Crystal; Symmetry; System; Method; Remark; Result
NbTi; No. 65; at the lattice parameters of NbAl; DFT (LDA); -; "density of electronic states g(E) within roughly 0.2 eV on either side of the Fermi level 1.628 states/eV per atom; mean magnitude of the group velocity on the Fermi surface 3.701 10⁵ m/s"
MgMnC2O6; No. 148; (10-10) biaxial strain, ε = -0.5%; PET-OMat-S (machine-learned potential); without LO-TO splitting; maximum zone-center phonon frequency (no LO-TO splitting) 1410 cm-1
ordered Si0.5Ge0.5; No. 115; uniaxial [100] strain of +2%; DFT (LDA); -; average volume per atom 21.2 Å³/atom
NbMo2In9; No. 69; -; HSE12s; -; magnetic moment 0.18 μ_B/atom
CdPbSe2; No. 26; -; hybrid DFT (HSE06); -; computed VBM–CBM gap 2.04 eV
SrSb; No. 71; -; DFT (PBEsol); without LO-TO splitting; maximum zone-center phonon frequency (no LO-TO splitting) 166 cm-1
ordered ZrTaSi0.5Ge0.5; No. 74; (001) biaxial strain, ε = +1%; PET-OMAD-S (machine-learned potential); -; "strain energy E_s 3.095 meV per atom; average of the two in-plane principal stresses (tension taken as positive) 2.689 GPa"
Sc2CuIn; No. 123; at 1 gigapascals; PET-OMAD-S (machine-learned potential); -; minimum optical phonon frequency ω_min at the Γ point (imaginary modes negative) 108.4 cm-1
Ti3ReNi2; No. 123; uniaxial [100] strain of -3%; DFT (r2SCAN); -; "c 8.897 Å; mass density 8.947 g/cm³; mean nearest-neighbor separation 2.606 Å; minimum first-shell coordination distance d_min of Ni 2.580 Å; longest center-to-vertex distance in the Ni coordination polyhedron 3.112 Å; average Poisson strain 1.058 %"
Hf2ZrSe4S2; Cm; -; DFT (PBEsol); -; "directionally averaged hole effective mass (harmonic mean) 0.537 m_0; G_Hill 31.17 GPa; VRH Young's modulus 75.86 GPa; maximum zone-centre vibrational frequency of the computational cell 335.3 cm-1; ΔE_mix vs. Cm Hf2ZrS6 and Cm Hf2ZrSe6 4.543 meV per atom; ν (Hill average) 0.217"
CaRuZn; Imma; -; optB86b-vdW; -; enthalpy of formation -0.18 eV per atom
Ir2Rh; No. 71; -; DFT (r2SCAN); -; "density of electronic states g(E) within roughly 0.2 eV on either side of the Fermi level 0.935 states/eV per atom; mean magnitude of the group velocity on the Fermi surface 5.717 10⁵ m/s; polarization-averaged intraband plasma energy 8.709 eV; product of resistivity and electron mean free path, averaged over directions 4.590 10⁻¹⁶ Ω m²"
MgB2GeO6; R-3; +4.5% biaxial strain in the (11-20) plane, other dimensions held; DFT (PBEsol); without LO-TO splitting; maximum zone-center phonon frequency (no LO-TO splitting) 1194 cm-1
Ag3TaSSe3; No. 160; -; hybrid DFT (HSE06); -; computed smallest valence-to-conduction band gap at the same k-point 3.083 eV
Sc3CPb; No. 221; -; DFT (PBEsol); -; average volume per atom 18.3 Å³/atom
TiCo2In; Fm-3m; on the lattice of HfCo2In; WC; -; magnetic moment 0.28 μ_B/atom
CdTlP3O6; R3; -; MGGAC; -; computed smallest valence-to-conduction band gap at the same k-point 4.404 eV
ordered PtS0.5Se0.5; No. 115; uniaxial [110] strain of -3%; hybrid DFT (HSE06); -; average Poisson strain 1.249 %
Hf2ZrRh; No. 123; -; vdW-DF3-opt2; -; average volume per atom 19.3 Å³/atom
HfNb3CN3; Pm-3m; -; DFT (LDA); -; enthalpy of formation -1.43 eV per atom
Cu2GaBSe4; I-4; -; PET-MAD-S 1.6 (machine-learned potential); -; enthalpy of formation -0.38 eV per atom
BaCu2GeS3Se; P1; +1% biaxial strain in the (100) plane; PET-OMat-S (machine-learned potential); doubtful: this method may have relaxed the cell to another structure than the given one; average of the two in-plane principal stresses (tension taken as positive) 0.436 GPa
beta-ZrMo2O8; -; uniaxial [100] strain of -2%; vdW-DF-cx; -; computed VBM–CBM gap 2.87 eV
Ba2AuAs; No. 225; -; PET-OMAD-S (machine-learned potential); -; average volume per atom 30.4 Å³/atom